Computed values

OH-terminated m-HfO$_{2}$($\bar{1}$11) (terminal OH: 2.3 nm⁻², bridging OH: 2.3 nm⁻²), surface O atom (bonded to 2 Hf, and to S of the adsorbate; 0.9 Å below the adsorbate-free surface's top heavy atom) beside adsorbed atomic S, coverage 0.76 per nm² by r2SCAN on r2SCAN+rVV10 geometries (remark: a bond of the surface opens) -> Bader charge on O in the ground state -1.20 e, QTAIM charge of O in the presence of the core hole, including the hole's charge -0.75 e
gas-phase dissociative ionization e⁻ + RhCp(NCMe) → Rh(NCMe) + Cp⁺ + 2 e⁻, NCMe: acetonitrile by B2GP-PLYP-D3(BJ)//ωB97X-D3(BJ) (remark: not checked against measurements) -> minimum energy thermochemically required for the reaction at 0 K 12.09 eV
monoclinic gallium sesquioxide, S$_{\mathrm{O}}$ center, charge +2, at a 3-fold site of O, C1 symmetry by PBEsol at r2SCAN's lattice -> bond length r(S–O) in the defect centre 1.695 Å
3R-indium(II) selenide, Sn$_{\mathrm{Se}}$ center, on the 3a site with 3 In neighbours at a mean 2.65 Å by DD-RSH-CAM -> (2+/0) thermodynamic transition level above the valence band edge 0.32 eV, (2+/0) thermodynamic transition level below the conduction band edge 1.13 eV
a-GaZnO (Ga:Zn = 1:2), O atom (bonded to 1 Ga and 2 Zn at 1.88 to 1.91 Å), defect-free, quenched sample 5 by r²SCAN (remark: such values missed their lab check; a learned potential made the glass) -> electric quadrupole coupling constant C_Q of the O-17 nucleus 4.94 MHz, quadrupolar asymmetry 0.29
W (wolfram) (space group #223), Cr interstitial migration by r²SCAN (remark: not checked against measurements; activation energies built on it missed their lab check) -> migration energy for three-dimensional diffusion 0.85 eV
a-InZnO (In:Zn = 1:5), O atom (bonded to 2 In and 1 Zn; 3.34 Å from the defect) at two interstitial H from a split H2 (charge 0; as one H on metal and a hydroxyl; the metals nearest to either H are Zn at 1.7 Å, Zn at 1.7 Å, Zn at 2.3 Å, Zn at 2.4 Å and Zn at 2.6 Å) by r²SCAN (remark: such values missed their lab check; a learned potential made the glass; the sign means little, as η is near 1) -> electric quadrupole coupling constant C_Q of the O-17 nucleus -3.67 MHz, quadrupolar asymmetry 0.99
dissociation of adsorbed TaBr into adsorbed Ta and Br on Al-terminated Al$_{3}$Ta(110) precovered with 6.5 Al per nm², 1.4 nm² cell by r2SCAN+rVV10//rev-vdW-DF2 (remark: this method puts whole depositions too far uphill; an adsorbed state may be short-lived) -> ΔE of reaction with adsorbates at infinite separation 0.92 eV
monoclinic (P21/c) Hf0.5Zr0.5O2 with Al on 3.12% of the cation sites and H on 1.56% of the anion sites, stress-free, one quasi-random Zr16Hf15AlO63H cell by HSE (remark: not checked against measurements) -> smallest pseudocubic lattice constant 5.134 Å, intermediate edge length of the pseudocubic cell 5.170 Å, longest pseudocubic lattice parameter 5.318 Å
Ge(100)-(2×1), with one H on each dimer atom, N atom (in C4H12NSi; bonded to 2 C and Si) of the adsorbed product of the step Ge-H* + SiH2(NEt2)2 → Ge-SiH2(NEt2)* + HNEt2, coverage 0.78 per nm² by r2SCAN ΔSCF on r2SCAN+rVV10 geometries (remark: not checked against measurements; the product may have lower forms) -> N 1s chemical shift of binding energy relative to N bonded to 2 C and Si in free-molecule SiH2(NEt2)2 -0.71 eV, initial-state part of the N 1s shift (relative to N bonded to 2 C and Si in gaseous SiH2(NEt2)2) 0.77 eV, final-state (screening) part of the N 1s shift (relative to N bonded to 2 C and Si in gaseous SiH2(NEt2)2) -1.48 eV
a-InGaO (In:Ga = 1:1), O atom (bonded to 1 In and 2 Ga; 2.51 Å from the defect) at interstitial H (charge +1; as a hydroxyl; nearest metals In at 2.5 Å, Ga at 2.5 Å, Ga at 2.7 Å, Ga at 3.1 Å and Ga at 3.1 Å) by r²SCAN (remark: not checked against measurements; a learned potential made the glass; includes a lasting rearrangement of the glass; without the cell's charged background, about 0.2 eV higher per unit of positive charge; with the core hole its sign may differ) -> initial-state O 1s core-level binding energy shift relative to the O average in the defect-free film 0.74 eV, initial-state chemical shift of the O 1s XPS binding energy from the same atom's defect-free value 0.44 eV
clean (10$\bar{1}$0) surface of GaN, C atom (in C6O5W; bonded to W, and to N of the surface) of reacted W(CO)6 (split into C6O5W (on Ga and N) and O (on Ga)), coverage 1.01 per nm² by r2SCAN ΔSCF on r2SCAN+rVV10 geometries (remark: its lab check passed, but had no case like this; other products may be lower; less sure, as electrons probably drifted into a level that the hole pulls down) -> C 1s core ionization energy (relative to the vacuum level of the surface with no adsorbate, calibrated using one experimental peak) 290.26 eV
gas-phase protolysis Hf(N(CH3)2)4 + (CH3)2NNH2 → Hf(CH3N(CH3)NH)(N(CH3)2)3 + HN(CH3)2 by r2SCAN-D4//ωB97X-D3(BJ) (remark: the same calculation in ωB97M-V missed its lab check on activation energies) -> activation enthalpy ΔH‡ at 298 K for the singlet pathway from isolated reactants -30.6 kJ/mol
Cu(111) (clean surface), surface Cu atom (bonded to 9 Cu, and to O of the adsorbate; 0.1 Å above the adsorbate-free surface's top heavy atom) beside intact adsorbed Co(CO)3(NO), coverage 1.14 per nm² by r2SCAN on r2SCAN+rVV10 geometries -> Bader charge on Cu in the ground state 0.20 e, QTAIM charge of Cu in the presence of the core hole, including the hole's charge 0.69 e
an adlayer of cod on Al/Cu-terminated θ-CuAl2(101), 1.88 nm² cell, cod: 1,5-cyclooctadiene by optB88-vdW//rev-vdW-DF2 (remark: not checked against measurements; lies above a mixture of thinner and denser layers in rev-vdW-DF2) -> mean adsorption energy per adsorbate at 1.1 per nm² (negative values mean binding) -0.70 eV, mean adsorption energy per adsorbate at 2.7 per nm² (negative values mean binding) -0.73 eV
antiparallel-stacked CdBr$_{2}$ bilayer (interlayer sliding, AbC AcB → AbC BaC), sites lettered from the bottom, anions in capitals by r2SCAN+rVV10 (remark: not checked against measurements) -> energy per unit length of a shear soliton (FK model) 0.398 eV/nm, tensile domain wall energy γ$_{DW}$ from the Frenkel-Kontorova model 0.688 eV/nm, tensile domain-wall width w from the Frenkel-Kontorova (FK) model 5.10 nm